First-principles data

- KPbP (space group P63mc), (11-20) surface, 8.3 Å film: DFT-PBEsol surface formation energy 0.47 J/m2
- LiSr2SiO4F (space group P21/m), Ga substituting for Si, 1 in 4: DFT-HSE06 (remark: doubtful: it includes the strain energy of another functional's geometry) substitution energy 6.73 eV
- (010) TlF$_{3}$ surface (space group Pnma), 10.6 Å thin film: HSEsol electron affinity (EA) 7.62 eV
- Mg2SiO4 (space group Cmc21), Cu substituting for Si, 1 in 6: r2SCAN+rVV10 M$_{tot}$ per cell 1 μB, maximum atom-resolved spin moment 0.506 μB
- Ba$_{2}$CuO$_{2}$F (space group R$\bar{3}$m), substitutional Ni impurity at the Cu site, sublattice concentration 1/7: DFT-PBEsol M$_{tot}$ per cell 1 μB, maximum atom-resolved spin moment 0.781 μB
- MnFe$_{4}$Co$_{2}$ (space group R3m): DFT-r2SCAN near-Fermi-level density of states (DOS, window half-width ≈ 0.4 eV) 0.791 states/eV per atom, spin polarization near the Fermi level -60.64 %, maximum atom-resolved spin moment 3.405 μB
- K$_{3}$CrO$_{8}$ (space group I$\bar{4}$2m), substitutional Cs impurity at the K site (12-fold site), sublattice concentration 1/6: DFT-HSE06 substitution energy 0.34 eV
- Si$_{2}$N$_{2}$O (space group Cmc2$_{1}$), substitutional Ir impurity at the Si site, sublattice concentration 1/24: PBEsol+SOC M$_{tot}$ per cell 0.950 μB, maximum atom-resolved spin moment 0.496 μB, maximum absolute site-resolved orbital moment m$_{orb}$ 0.017 μB
- Ta2WC3 (space group I4/mmm), (001) surface, 19.8 Å film: DFT-HSE06 calculated band gap 0.00 eV
- (100) CaAl$_{2}$Se$_{4}$ surface (space group I422), 11.2 Å thin film: SCAN valence band maximum below the vacuum level 6.42 eV
- MgSc$_{2}$In (space group Fm$\bar{3}$m), substitutional Ca impurity at the Mg site, sublattice concentration 1/8: PET-OMat-S (machine-learned potential) substitution energy 0.99 eV
- RbUAuTe$_{3}$ (space group Cmcm): DFT (LDA) near-Fermi-level density of states (DOS, window half-width ≈ 0.4 eV) 1.193 states/eV per atom, spin polarization near the Fermi level 98.68 %, maximum atom-resolved spin moment 2.024 μB
- BaIrNiAs$_{2}$ (space group I$\bar{4}$m2), neutral vacant Ni site, 25-site supercell, all Δμ = 0 relative to the elemental phases: r2SCAN+rVV10 energy of formation 0.54 eV
- Co$_{4}$Ni$_{3}$Ag (space group P2/m), neutral Ag-on-Co antisite defect (next to 4 Ag, 6 Co and 2 Ni), 32-atom host supercell: DFT-r2SCAN average outward movement of the atoms coordinating the defect site 0.058 Å, largest host-atom relaxation distance 0.098 Å
- FrRb$_{2}$Au$_{3}$Bi$_{2}$ (space group R$\bar{3}$m), substitutional P impurity at the Bi site, sublattice concentration 1/8: DFT-HSE06 calculated widest band gap in the vicinity of the Fermi level 1.451 eV, calculated energy separation between the highest filled and lowest empty states 1.451 eV
- Zr$_{4}$CuP (space group P4/mcc), substitutional B impurity at the P site, sublattice concentration 1/4: DFT-HSE06 near-Fermi-level density of states (DOS, window half-width ≈ 0.4 eV) 0.715 states/eV per atom
- M-type GdTaO4 (space group C2/c), Rh substituting for Ta, 1 in 4: DFT-PBEsol substitution energy 9.40 eV
- Fe$_{4}$NiAl$_{5}$ (space group P4/mmm), substitutional Ag impurity at the Ni site, sublattice concentration 1/4: PET-OMat-S (machine-learned potential) substitution energy 1.43 eV
- NbPt (space group P4/mmm), neutral Pt vacancy, 32-atom cell, Nb-rich: MACE-MPA-0 (machine-learned potential) energy of formation 2.00 eV
- Ta$_{3}$WS$_{7}$Se (space group Cm), substitutional Br impurity at the S site (site 2 of 7), sublattice concentration 1/21: HSE06+D3(BJ) substitution energy -0.19 eV
- (110) TaPt$_{2}$Si$_{3}$ surface (space group Pmc2$_{1}$), 10.0 Å thin film: DFT-HSE06 near-Fermi-level density of states (DOS, window half-width ≈ 0.2 eV) 0.275 states/eV per atom
- RbKAuSb (space group P2$_{1}$/m), substitutional Ca impurity at the Rb site, sublattice concentration 1/8: DFT-r2SCAN (remark: doubtful) substitution energy 0.61 eV
- (101) RbSrSb surface (space group P4/nmm), 9.3 Å thin film: DFT-HSE06 electron affinity (EA) 1.58 eV
- CsAgAu$_{2}$Se$_{2}$ (space group C2/m), neutral Au-on-Ag antisite defect, 36-atom host supercell: DFT-r2SCAN largest host-atom relaxation distance 0.100 Å
- (110) Pt$_{3}$Ni$_{2}$Au surface (space group P4/mmm), 5.8 Å thin film: v2-sregTM total magnetic moment per atom 0.49 μB/atom
- (100) InRhO$_{3}$ surface (space group Pnma), 5.4 Å thin film: HISS calculated band gap 2.17 eV
- Ca$_{2}$La$_{4}$As$_{3}$N$_{2}$ (space group I4/mmm): DFT-HSE06 near-Fermi-level density of states (DOS, window half-width ≈ 0.4 eV) 0.195 states/eV per atom
- orthorhombic Cu$_{2}$GeSe$_{3}$, substitutional Si impurity at the Cu site, sublattice concentration 1/10: DFT-HSE06 (remark: doubtful: the average over energy may be far from the value at the Fermi level itself, and can even change the other way) near-Fermi-level density of states (DOS, window half-width ≈ 0.4 eV) 0.098 states/eV per atom
- Sr$_{3}$VN$_{3}$ (space group Cmcm), neutral N interstitial, 28-atom host supercell: DFT-HSE06 largest host-atom relaxation distance 0.269 Å
- Zr2WMo3 (space group R-3m), neutral W-on-Mo antisite, 24-atom cell: DFT (LDA) near-Fermi-level density of states (DOS, window half-width ≈ 0.4 eV) 0.609 states/eV per atom
- CaPt$_{7}$Bi$_{2}$P$_{2}$ (space group I4/mmm), substitutional Cu impurity at the Pt site (12-fold site), sublattice concentration 1/14: DFT-HSE06 near-Fermi-level density of states (DOS, window half-width ≈ 0.4 eV) 0.294 states/eV per atom
- CrFeCo4 (space group P-1): DFT-PBEsol (remark: doubtful) total magnetic moment per atom 0.50 μB/atom